DFT results

Li5NCl2 [R-3m, #166], at 12 GPa
functional: PET-MAD-S 1.6+D3(BJ) (machine-learned potential)
lowest optical phonon frequency at Γ (imaginary shown as negative): 155.4 cm⁻¹

ordered Hf0.75Zr0.25O2 [P1, #1]
functional: SevenNet-l3i5+D3(BJ) (machine-learned potential)
lowest optical phonon frequency at Γ (imaginary shown as negative): 117.5 cm⁻¹

Al2NP [P3m1, #156], at 20 GPa
functional: PET-OMAD-S+D3(BJ) (machine-learned potential)
lowest optical phonon frequency at Γ (imaginary shown as negative): -25.30 cm⁻¹

ordered InP0.25As0.25Sb0.5 [R3m, #160]
functional: PET-OMAD-S (machine-learned potential)
lowest optical phonon frequency at Γ (imaginary shown as negative): 27.65 cm⁻¹

Hg2CdSeTe2 [Imm2, #44]
functional: Stillinger-Weber (force field)
lowest optical phonon frequency at Γ (imaginary shown as negative): 47.29 cm⁻¹

SnCrO5 [Pm, #6]
functional: PET-OMAD-S (machine-learned potential)
lowest optical phonon frequency at Γ (imaginary shown as negative): -351.0 cm⁻¹

WCrO6 [Pm]
functional: PBE+D3(BJ)
lowest optical phonon frequency at Γ (imaginary shown as negative): 49.88 cm⁻¹

HfZrN2 [P-6m2]
functional: PBE
lowest optical phonon frequency at Γ (imaginary shown as negative): 147.8 cm⁻¹

Hg2Zn2S3Se [P3m1]
functional: revPBE+D3(BJ)
lowest optical phonon frequency at Γ (imaginary shown as negative): 17.41 cm⁻¹

ordered In0.125Ga0.75Sc0.125N [P-42m, #111]
functional: PET-MAD-S 1.6 (machine-learned potential)
lowest optical phonon frequency at Γ (imaginary shown as negative): 126.1 cm⁻¹

Cu4NF [P-43m, #215]
functional: PBEsol
lowest optical phonon frequency at Γ (imaginary shown as negative): -29.30 cm⁻¹

aluminium niobate [P2_1/c, #14]
functional: MACE-MPA-0 (machine-learned potential)
lowest optical phonon frequency at Γ (imaginary shown as negative): -210.8 cm⁻¹

Ga3P2As [P3m1, #156], using the In3P2As cell parameters
functional: MACE-MPA-0 (machine-learned potential)
lowest optical phonon frequency at Γ (imaginary shown as negative): 65.75 cm⁻¹

ordered In0.5Al0.5P0.5Sb0.5 [P3m1, #156]
functional: PBE
lowest optical phonon frequency at Γ (imaginary shown as negative): 46.32 cm⁻¹

hexagonal diamond Si [P63/mmc], +2.4% uniaxial strain along [1-100]
functional: PBE
lowest optical phonon frequency at Γ (imaginary shown as negative): 100.6 cm⁻¹

1T-tantalum(IV) sulfide
functional: PBE+D3(BJ)
lowest optical phonon frequency at Γ (imaginary shown as negative): 228.6 cm⁻¹